[DFT-r2SCAN] alpha-TeO2 [P41212, No. 92], K replacing Te (K_Te): potassium Bader net charge at a total defect charge of +1 = 0.87 e, potassium Bader net charge at a total defect charge of -1 = 0.86 e, potassium Bader net charge at a total defect charge of -3 = 0.84 e
[DFT-r2SCAN] GaAl7N8 [Cm, No. 8], K interstitial defect (K_i), an ordered alloy (remark: this charge state isn't settled): potassium Bader net charge at a total defect charge of +1 = 0.62 e, potassium Bader net charge at a total defect charge of -1 = 0.62 e
[r2SCAN+rVV10] zinc-blende GaSb [F-43m], K on Ga's site: potassium Bader net charge at a total defect charge of 0 = 0.71 e, potassium Bader net charge at a total defect charge of -1 = 0.71 e, potassium Bader net charge at a total defect charge of -2 = 0.70 e
[r2SCAN+rVV10] rhombohedral Bi2Te3 [R-3m, No. 166], K replacing Bi (K_Bi): potassium Bader net charge at a total defect charge of 0 = 0.77 e, potassium Bader net charge at a total defect charge of -2 = 0.74 e